compound & symmetry & system & theory & remark & result \\
\hline
Sc6Bi4SeS & C2 & - & vdW-DF3-opt1 & - & density of states within about 0.4 eV of the Fermi energy 0.486 states/eV per atom \\
Sc4PSeS2 & Imma, #74 & Imma ordered phase, 62% dissimilar pairs & TASK & - & density of states within about 0.4 eV of the Fermi energy 0.442 states/eV per atom \\
Ba4CoNi3Ga8 & Cm, #8 & - & r2SCAN+rVV10 & - & density of states within about 0.4 eV of the Fermi energy 0.601 states/eV per atom \\
Hf3PtTe8 & P-3m1, #164 & - & DFT-LDA & - & density of states within about 0.4 eV of the Fermi energy 0.302 states/eV per atom \\
Hf3TiBi2As2 & P3m1 & - & vdW-DF3-opt1 & - & density of states within about 0.4 eV of the Fermi energy 0.382 states/eV per atom \\
Ba2FeCu3Ga10 & Cm, #8 & under 2.5 GPa pressure & GAM & - & density of states within about 0.4 eV of the Fermi energy 0.400 states/eV per atom \\
Ni6Pd2Sn3Sb & Pmm2, #25 & -0.5% uniaxial deformation along [001] & DFT-LDA & - & density of states within about 0.4 eV of the Fermi energy 0.652 states/eV per atom \\
IrRhZnAl & P4_2/mmc, #131 & - & r²SCAN & doubtful & density of states within about 0.4 eV of the Fermi energy 0.295 states/eV per atom \\
Ga5N3Se3 & Pmm2, #25 & - & r²SCAN & - & density of states within about 0.4 eV of the Fermi energy 0.058 states/eV per atom \\
HfZrCo2B6 & C2/m, #12 & - & r²SCAN & - & density of states within about 0.4 eV of the Fermi energy 0.217 states/eV per atom \\
Co8Pt3 & C2/m, #12 & - & GGA-PBEsol & - & density of states within about 0.4 eV of the Fermi energy 1.141 states/eV per atom; spin polarization ratio near the Fermi energy -54.74 %; maximum local spin moment 1.716 μ_B \\
spinel Co3Se4 & Fd-3m, #227 & - & MS2 & - & density of states within about 0.4 eV of the Fermi energy 0.740 states/eV per atom \\
Ti2V4MoWSi4 & Cm, #8 & - & AM05 & - & density of states within about 0.4 eV of the Fermi energy 0.740 states/eV per atom \\
ZnHg3P8 & C2/m & - & rVV10 & - & density of states within about 0.4 eV of the Fermi energy 0.179 states/eV per atom \\
BaTa4C6 & P4/mmm & +2% uniaxial strain along [110] & GGA-PBEsol & - & density of states within about 0.4 eV of the Fermi energy 0.551 states/eV per atom; energy difference ΔE with respect to the unstrained lattice 1.633 meV per atom; tension-positive uniaxial stress 1.774 GPa \\
Y8P4TeSe3 & Imm2 & at 2 GPa & SG4 & - & density of states within about 0.4 eV of the Fermi energy 0.348 states/eV per atom \\
PuPb & Cmmm, #65 & - & DFT-LDA & - & density of states within about 0.4 eV of the Fermi energy 2.771 states/eV per atom; spin polarization ratio near the Fermi energy 83.35 %; maximum local spin moment 5.319 μ_B \\
SrCa2Cr3Ni3P6 & F222, #22 & - & mTASK & - & density of states within about 0.4 eV of the Fermi energy 0.535 states/eV per atom \\
Hf9Pd11 & I4/m, #87 & fixed Hf9Ni11 cell & GGA-PBEsol & - & density of states within about 0.4 eV of the Fermi energy 0.706 states/eV per atom \\
Pt4ZrSTe9 & Cm & on the lattice of Hf4ZrSTe9 & rVV10 & - & density of states within about 0.4 eV of the Fermi energy 0.308 states/eV per atom \\
Mn2Pd8Ga & C2/m & - & GGA-PBEsol & not the ground state & density of states within about 0.4 eV of the Fermi energy 0.717 states/eV per atom; spin polarization ratio near the Fermi energy 10.89 %; maximum local spin moment 3.800 μ_B \\
MnPt2 & Pnma, #62 & - & BEEF-vdW & - & density of states within about 0.4 eV of the Fermi energy 0.661 states/eV per atom; maximum local spin moment 3.630 μ_B \\
MgYPd4SnPb & C2/m, #12 & under 10 GPa pressure & mBEEF & - & density of states within about 0.4 eV of the Fermi energy 0.383 states/eV per atom \\
V6Cr2Mo3In & Immm, #71 & under 12 GPa pressure & r²SCAN & - & density of states within about 0.4 eV of the Fermi energy 0.729 states/eV per atom \\
Sr2Ni4Mg3Zn3 & P2/m & - & r²SCAN & - & density of states within about 0.4 eV of the Fermi energy 0.499 states/eV per atom; relative energy E_rel (reference: Cmmm ordering) -21.65 meV per atom \\
La2AsSe & Pmmn & - & DFT-LDA & - & density of states within about 0.4 eV of the Fermi energy 0.451 states/eV per atom \\
ZrMo2SnS8 & P2/m, #10 & under 4 GPa pressure & GFN1-xTB (tight binding) & - & density of states within about 0.4 eV of the Fermi energy 0.431 states/eV per atom \\
In5GaN5As & Cm, #8 & - & optPBE-vdW & - & density of states within about 0.4 eV of the Fermi energy 0.072 states/eV per atom \\
Zr8C4O & P-4m2, #115 & (001) in-plane biaxial strain of +1.5%, no out-of-plane cell relaxation & r²SCAN & - & density of states within about 0.4 eV of the Fermi energy 0.495 states/eV per atom; energy difference ΔE with respect to the unstrained lattice 9.346 meV per atom; mean in-plane stress (negative in compression) 6.140 GPa \\
Y3Au2Al7 & R-3m, #166 & - & GGA-PBEsol & - & density of states within about 0.4 eV of the Fermi energy 0.380 states/eV per atom \\
Y6As2Sb3Bi & C2/m & -0.5% biaxial strain in the (001) plane & r²SCAN & - & density of states within about 0.4 eV of the Fermi energy 0.116 states/eV per atom; energy difference ΔE with respect to the unstrained lattice 0.612 meV per atom; mean in-plane stress (negative in compression) -0.651 GPa \\
PuNi3 & R-3m, #166 & - & N12 & - & density of states within about 0.4 eV of the Fermi energy 2.095 states/eV per atom; spin polarization ratio near the Fermi energy 68.64 %; maximum local spin moment 4.948 μ_B \\